When La3Rh4Sb4 (Immm, #71) is calculated with DFT (r2SCAN), the interband imaginary permittivity ε″ at 3 eV is 11 and the interband imaginary permittivity ε″ at 5 eV is 8.5.